{"formula": "InGaAsSb", "sg": "P4mm", "xc": "DFT-r2SCAN", "a-axis length [Å]": 3.865, "cell length c [Å]": 6.975}
{"formula": "PtRhW", "sg": "I4mm, no. 107", "xc": "vdW-DF2", "average DOS within approximately ±0.2 eV of the Fermi level [states/eV per atom]": 0.773, "average Fermi velocity [10⁵ m/s]": 5.017}
{"formula": "AlAg4Au", "sg": "Cmmm, no. 65", "xc": "DFT-PBEsol", "average DOS within approximately ±0.2 eV of the Fermi level [states/eV per atom]": 0.275}
{"formula": "Au2KCs3P2", "sg": "Pm, no. 6", "xc": "DFT-r2SCAN", "a-axis length [Å]": 6.439, "lattice parameter b [Å]": 6.601, "cell length c [Å]": 6.737}
{"formula": "BiInMg2", "sg": "Pmmn, no. 59", "case": "Cd_{In}, 1 in every 8 substituted", "xc": "DFT-PBEsol", "remark": "doubtful", "substitution energy [eV]": 0.09}
{"formula": "Mo4Ta5Hf", "sg": "P4/mmm, no. 123", "xc": "r²SCAN+rVV10", "enthalpy of formation [eV atom⁻¹]": -0.13}
{"formula": "TaZr4S10", "sg": "C2/m, no. 12", "case": "2D slab, 1 layer thick", "xc": "DFT (LDA)", "work function [eV]": 5.46}
{"formula": "GaAl5Pd2Ni8", "sg": "I4/mmm, no. 139", "xc": "PET-OMat-S (machine-learned potential)", "enthalpy of formation [eV atom⁻¹]": -0.54}
{"formula": "ZnSc4MgO8", "sg": "R3m, no. 160", "xc": "r²SCAN+rVV10", "computed maximum gap around the Fermi energy [eV]": 4.419, "computed energy separation between the highest filled and lowest empty states [eV]": 4.419}
{"formula": "Pt7CaBa2B2", "sg": "C2/m, no. 12", "xc": "DFT-r2SCAN", "a-axis length [Å]": 9.688, "lattice parameter b [Å]": 5.594, "cell length c [Å]": 8.543}
{"formula": "Ni4Ba4SiGe7", "sg": "Cm, no. 8", "xc": "N12", "remark": "doubtful: it includes the strain energy of another functional's geometry", "mixing energy relative to BaNiGe2 and BaNiSi2 in the Cmcm structure [meV per atom]": 7.767}
{"formula": "Mo2ZrSe4Te2", "sg": "Cm, no. 8", "case": "2D slab, number of layers: 2", "xc": "vdW-DF3-opt1", "average DOS within approximately ±0.2 eV of the Fermi level [states/eV per atom]": 0.493}